According to r²SCAN, La2AsO2 (P-1) has a V/N of 22.5 Å³ per atom.
At the r²SCAN level, CaMg2Pd (Cmcm) shows a calculated density of 3.51 g/cm³, an energy above the lowest-energy combination of other phases of -9 meV atom⁻¹, an E_coh per atom of 2.88 eV/atom and an electronic DOS g(E_F) of 0.56 per eV per atom.
According to r²SCAN, IrSnSb (F-43m) has a formation energy from the elements of -0.23 eV/atom.
According to r²SCAN, CsSrF3 (cesium strontium trifluoride) (R-3c) has a formation energy from the elements of -3.67 eV/atom.
According to r²SCAN, Cs2InLi3S4 (P4222) has a formation energy from the elements of -1.41 eV/atom.
According to r²SCAN, the (110) surface of Nb3P4S3 (Im-3m) has a work function of 5.01 eV.
At the r2SCAN+rVV10 level, the (103) surface of Al2BeTe4 (I-42m) shows a depth of the valence band maximum below the vacuum level in semilocal DFT of 5.79 eV and a χ (semilocal DFT) of 4.25 eV.
At the PBEsol level, In2O3: In2O3 with 3 O removed, in charge state +2, structure 974b9d shows an energy relative to the initial configuration of 0.04 eV.
According to r²SCAN, AlBe4LiN4 (C2/m) has a V/N of 6.9 Å³ per atom.
According to r²SCAN, cubic potassium hexahydridosilicate has a calculated band gap of 2.53 eV.
At the r2SCAN+rVV10 level, NbOF3 (R32) shows a formation energy from the elements of -3.23 eV/atom.
According to r2SCAN+rVV10, Cd2OBr2 (P-3m1) has a calculated density of 6.29 g/cm³ and an E_coh per atom of 2.72 eV/atom.